The neutral point defect Ne<sub>i</sub> in monoclinic AgAl (P2<sub>1</sub>/m, monoclinic) (32 atoms per supercell) was studied in r²SCAN+rVV10, where its D(E) averaged from about 0.4 eV below to about 0.4 eV above E<sub>F</sub> equals 0.221 states/eV per atom.

tetragonal EuAgSeF (P4/nmm, tetragonal) was studied in PBEsol, where its E<sub>form</sub> equals -2.00 eV per atom.

The point defect Ti<sub>Nb</sub> in hexagonal NbNiB (P-62m, hexagonal) (substituted fraction x = 1/9) was studied in PBEsol, where its ΔE<sub>sub</sub> equals -0.33 eV.

In experiments on CuGaSe2 (I-42d), the band gap is 1.68 eV (bulk). Within HSE06, chalcopyrite copper gallium diselenide (I-42d, tetragonal) is found to have a calculated lowest direct bandgap of 1.358 eV.

The point defect Al<sub>Ge</sub> in rhombohedral PtNi<sub>3</sub>GeSi<sub>3</sub> (R3, rhombohedral) (substituted fraction x = 1/4) was studied in rev-vdW-DF2 (remark: doubtful: it includes the strain energy of another functional's geometry), where its ΔE<sub>sub</sub> equals -1.68 eV.

Within PET-OMAD-S (machine-learned potential), a (010) slab of monoclinic Sc<sub>6</sub>SiSe<sub>3</sub>S<sub>2</sub> (C2/m, monoclinic) (thickness t = 16.8 Å) is found to have a surface energy σ of 1.08 J/m2.

Within r2SCAN, Pt3ZnPb2 (Cmcm) is found to have a B<sub>0</sub> of 112 GPa.

Within r2SCAN, monoclinic Mg<sub>6</sub>W<sub>3</sub>O<sub>14</sub>N (Cm, monoclinic) (dopants close together) (remark: doubtful: two programs disagree under PBEsol) is found to have an energy change ΔE on forming the pair from isolated defects of -2.309 eV.